Calculated properties

Mn3O2F4 [No. 136]; r²SCAN+U; bulk over shear modulus: 2.61; longitudinal sound speed: 6.09 km/s; transverse sound speed: 3.07 km/s; mean sound speed: 3.44 km/s; Debye temperature: 449 K; minimum lattice thermal conductivity: 1.3 W/(m K)
Gd(SeO3)Cl [No. 62]; r2SCAN; bulk over shear modulus: 2.09; longitudinal sound speed: 3.79 km/s; transverse sound speed: 2.05 km/s; mean sound speed: 2.29 km/s; Debye temperature: 255 K; minimum lattice thermal conductivity: 0.61 W/(m K)
indium selenide (In2Se) [No. 12]; r²SCAN+rVV10 (remark: metallic, and in good metals electrons carry most of the heat); bulk over shear modulus: 2.14; longitudinal sound speed: 3.00 km/s; transverse sound speed: 1.61 km/s; mean sound speed: 1.80 km/s; Debye temperature: 179 K; minimum lattice thermal conductivity: 0.39 W/(m K)
SrPdSbO6 [No. 149]; r2SCAN (remark: metallic, and in good metals electrons carry most of the heat); bulk over shear modulus: 2.74; longitudinal sound speed: 5.30 km/s; transverse sound speed: 2.63 km/s; mean sound speed: 2.95 km/s; Debye temperature: 362 K; minimum lattice thermal conductivity: 1.0 W/(m K)